{"compound": "ZnSiN2", "space_group": "#160", "system": "+1.5% biaxial strain parallel to (0001), zero out-of-plane strain", "method": "PBE", "average nearest-neighbour interatomic distance [angstrom]": 1.803, "shortest Si–X distance (X in the first shell) [angstrom]": 1.665, "maximum distance from Si to its first-shell neighbors [angstrom]": 1.665}
{"compound": "Sn2GeSi", "space_group": "#160", "system": "+2.4% strain along the [11-20] axis, no transverse cell relaxation", "method": "PBE", "average nearest-neighbour interatomic distance [angstrom]": 2.627, "shortest Ge–X distance (X in the first shell) [angstrom]": 2.591, "maximum distance from Ge to its first-shell neighbors [angstrom]": 2.697}
{"compound": "ScLuO2I2", "space_group": "#99", "system": "at the lattice parameters of LuScO2Br2", "method": "PBE+D3(BJ)", "average nearest-neighbour interatomic distance [angstrom]": 2.446, "mean first-shell distance at the I site [angstrom]": 3.417}
{"compound": "NbVO5", "space_group": "#6", "system": "+1.6% biaxial strain parallel to (001), zero out-of-plane strain", "method": "PBEsol", "average nearest-neighbour interatomic distance [angstrom]": 1.818, "shortest Nb–X distance (X in the first shell) [angstrom]": 1.882, "maximum distance from Nb to its first-shell neighbors [angstrom]": 2.134}
{"compound": "Sb2S3", "system": "2D form, in-plane ε_xx = ε_yy = +0.75%", "method": "PBEsol", "average nearest-neighbour interatomic distance [angstrom]": 2.503, "thickness t measured between outermost atomic centres [angstrom]": 4.899, "shortest Sb–X distance (X in the first shell) [angstrom]": 2.427, "maximum distance from Sb to its first-shell neighbors [angstrom]": 2.895}
{"compound": "NbTiN2", "space_group": "#123", "system": "[110], [001] shear strain component = +1.5%", "method": "PBEsol", "average nearest-neighbour interatomic distance [angstrom]": 2.146, "shortest Ti–X distance (X in the first shell) [angstrom]": 2.146, "maximum distance from Ti to its first-shell neighbors [angstrom]": 2.154}
{"compound": "GaScO3", "space_group": "#148", "system": "at the lattice parameters of InGaO3", "method": "PBE", "average nearest-neighbour interatomic distance [angstrom]": 2.028, "Sc-site bond length averaged over the 6 nearest neighbours [angstrom]": 2.176}
{"compound": "BiPSeTe2", "system": "sheet", "method": "PBE", "average nearest-neighbour interatomic distance [angstrom]": 2.877, "thickness t measured between outermost atomic centres [angstrom]": 6.873, "unit cell dimension a [angstrom]": 4.075, "P-site bond length averaged over the 6 nearest neighbours [angstrom]": 2.788}
{"compound": "BiScSe2Te", "system": "2D form", "method": "PBEsol", "average nearest-neighbour interatomic distance [angstrom]": 2.815, "thickness t measured between outermost atomic centres [angstrom]": 6.712, "unit cell dimension a [angstrom]": 4.043, "Bi-site bond length averaged over the 6 nearest neighbours [angstrom]": 3.021}
{"compound": "SnTiS4", "system": "2D form, in-plane ε_xx = ε_yy = +4.8%", "method": "PBE", "average nearest-neighbour interatomic distance [angstrom]": 2.523, "thickness t measured between outermost atomic centres [angstrom]": 2.751, "shortest S–X distance (X in the first shell) [angstrom]": 2.488, "maximum distance from S to its first-shell neighbors [angstrom]": 2.675}
{"compound": "HfPtPd2Ge2", "space_group": "P2/m", "system": "+3.6% shear strain between [100] and [010]", "method": "PBE", "average nearest-neighbour interatomic distance [angstrom]": 2.638, "shortest Pd–X distance (X in the first shell) [angstrom]": 2.518, "maximum distance from Pd to its first-shell neighbors [angstrom]": 3.231}
{"compound": "PtZrS2Te2", "system": "2D form", "method": "PBEsol", "average nearest-neighbour interatomic distance [angstrom]": 2.514, "thickness t measured between outermost atomic centres [angstrom]": 3.366, "unit cell dimension a [angstrom]": 3.739, "length of lattice vector b [angstrom]": 6.127, "Zr-site bond length averaged over the 3 nearest neighbours [angstrom]": 2.494}
{"compound": "In3PAsSb", "space_group": "Cm", "system": "+2.25% biaxial strain in the (001) plane, other dimensions held", "method": "PBE", "average nearest-neighbour interatomic distance [angstrom]": 2.686, "shortest As–X distance (X in the first shell) [angstrom]": 2.708, "maximum distance from As to its first-shell neighbors [angstrom]": 2.738}
{"compound": "CdGe2I6", "space_group": "#164", "system": "[11-20], [1-100] shear strain component = +2.25%", "method": "rev-vdW-DF2", "average nearest-neighbour interatomic distance [angstrom]": 3.007, "shortest Cd–X distance (X in the first shell) [angstrom]": 2.993, "maximum distance from Cd to its first-shell neighbors [angstrom]": 3.023}
{"compound": "hexagonal NiMg2", "system": "+1.5% biaxial strain parallel to (10-10), zero out-of-plane strain", "method": "PBEsol", "average nearest-neighbour interatomic distance [angstrom]": 2.637, "shortest Ni–X distance (X in the first shell) [angstrom]": 2.580, "maximum distance from Ni to its first-shell neighbors [angstrom]": 2.693}
{"compound": "BiInAu4", "space_group": "#146", "system": "at the lattice parameters of Au4InSn", "method": "r²SCAN", "average nearest-neighbour interatomic distance [angstrom]": 2.829, "Bi-site bond length averaged over the 16 nearest neighbours [angstrom]": 3.296}
{"compound": "W2ZrHfP4", "space_group": "#25", "system": "-2.25% biaxial strain parallel to (010), zero out-of-plane strain", "method": "r²SCAN", "average nearest-neighbour interatomic distance [angstrom]": 2.469, "shortest W–X distance (X in the first shell) [angstrom]": 2.408, "maximum distance from W to its first-shell neighbors [angstrom]": 2.506}
{"compound": "SnZnCu2O4", "space_group": "#164", "system": "-2.4% biaxial strain parallel to (0001), zero out-of-plane strain", "method": "PBEsol", "average nearest-neighbour interatomic distance [angstrom]": 1.869, "shortest O–X distance (X in the first shell) [angstrom]": 1.752, "maximum distance from O to its first-shell neighbors [angstrom]": 1.859}
{"compound": "In3SbSeTe5", "space_group": "Cm", "system": "on the lattice of Bi3SbSeTe5", "method": "PBE", "average nearest-neighbour interatomic distance [angstrom]": 2.873, "In-site bond length averaged over the 6 nearest neighbours [angstrom]": 3.112}
{"compound": "CdZrH6", "space_group": "R-3m", "method": "PBEsol", "remark": "doubtful", "average nearest-neighbour interatomic distance [angstrom]": 1.978, "unit-cell edge length c [angstrom]": 18.45}
{"compound": "BaAg2S2", "space_group": "P-3m1", "system": "+3% biaxial strain in the (10-10) plane, other dimensions held", "method": "PBEsol", "average nearest-neighbour interatomic distance [angstrom]": 2.749, "shortest S–X distance (X in the first shell) [angstrom]": 2.647, "maximum distance from S to its first-shell neighbors [angstrom]": 2.678}
{"compound": "Sn2GeSi3N8", "space_group": "#6", "system": "-3.6% strain along the [001] axis, no transverse cell relaxation", "method": "PBE", "average nearest-neighbour interatomic distance [angstrom]": 1.789, "shortest Sn–X distance (X in the first shell) [angstrom]": 1.985, "maximum distance from Sn to its first-shell neighbors [angstrom]": 2.074}
{"compound": "Ti2NbN3", "space_group": "Immm", "system": "+1.5% uniaxial strain along [100], other dimensions held", "method": "PBE", "average nearest-neighbour interatomic distance [angstrom]": 2.141, "shortest Ti–X distance (X in the first shell) [angstrom]": 2.134, "maximum distance from Ti to its first-shell neighbors [angstrom]": 2.165}
{"compound": "SnTaS4", "system": "2D form", "method": "PBE", "average nearest-neighbour interatomic distance [angstrom]": 2.499, "thickness t measured between outermost atomic centres [angstrom]": 2.880, "unit cell dimension a [angstrom]": 3.568, "length of lattice vector b [angstrom]": 6.527, "S-site bond length averaged over the 3 nearest neighbours [angstrom]": 2.560}